Task: estimate the r2SCAN result for Au₃LaAs₂ (No. 2).
Answer: average DOS within approximately ±0.4 eV of the Fermi level 0.168 states/eV per atom

Q: What does r2SCAN give for Ba-site Sr in Ga₂Pt₂Ba (No. 139) (1/5 substitution)?
A: The average DOS within approximately ±0.4 eV of the Fermi level is 0.497 states/eV per atom.

Task: estimate the GFN1-xTB (tight binding) result for WNbS₄ (No. 1).
Answer: average DOS within approximately ±0.4 eV of the Fermi level 0.706 states/eV per atom

Q: What does LDA give for a neutral In-on-Mg antisite (site 3 of 5) in Mg14InBi (P4/mmm) (32-atom cell)?
A: The average DOS within approximately ±0.4 eV of the Fermi level is 0.388 states/eV per atom.

Task: estimate the mBEEF result for In substituting for Pd in PtPd3Al3Ge (R3) (1 in 12).
Answer: average DOS within approximately ±0.4 eV of the Fermi level 0.302 states/eV per atom

Q: What does MS-PBEl give for C-site P (site 3 of 3) in Mo₅Ta₃C₄N₄ (No. 8) (1/8 substitution)?
A: The average DOS within approximately ±0.4 eV of the Fermi level is 0.327 states/eV per atom.

Q: What does OFR2 give for Nb-site Pb in A15 PtNb₃ (dopant: Pb, 4.17%)?
A: The average DOS within approximately ±0.4 eV of the Fermi level is 0.970 states/eV per atom.

Q: What does SCAN give for Ti₁₄LaSe₁₂ (No. 8)?
A: The average DOS within approximately ±0.4 eV of the Fermi level is 0.746 states/eV per atom.

Task: estimate the r2SCAN+D3(BJ)+SOC result for neutral Al on the Pd site (next to 4 Pd and 8 Pt) in AlPd₃Pt₄ (No. 139) (supercell of 32 atoms).
Answer: average DOS within approximately ±0.4 eV of the Fermi level 0.804 states/eV per atom

Q: What does HSE06 give for VPd11 (Cmmm)?
A: The average DOS within approximately ±0.4 eV of the Fermi level is 0.770 states/eV per atom.

Q: What does r2SCAN give for RuMoV₂ (No. 123)?
A: The average DOS within approximately ±0.4 eV of the Fermi level is 0.612 states/eV per atom.

Q: What does vdW-DF-cx give for Ti5Co6Cu (Immm)?
A: The average DOS within approximately ±0.4 eV of the Fermi level is 0.889 states/eV per atom.

Task: estimate the TM result for Mo₄V₁₉ZrSi₈ (No. 119).
Answer: average DOS within approximately ±0.4 eV of the Fermi level 1.058 states/eV per atom

Task: estimate the LDA result for a neutral Zr-on-Cu antisite in ZrNi4Cu (F-43m) (24-atom cell).
Answer: average DOS within approximately ±0.4 eV of the Fermi level 0.689 states/eV per atom

Task: estimate the HSE06 result for Pt-site Pd in ZnPtIrMg (No. 216) (1/8 substitution).
Answer: average DOS within approximately ±0.4 eV of the Fermi level 0.236 states/eV per atom

Task: estimate the r2SCAN result for neutral interstitial H in Pd₆CrMg (No. 123) (supercell of 32 atoms).
Answer: average DOS within approximately ±0.4 eV of the Fermi level 0.870 states/eV per atom, M_tot per cell 0.001 Bohr magnetons and highest spin magnetic moment among all atomic sites 3.474 Bohr magnetons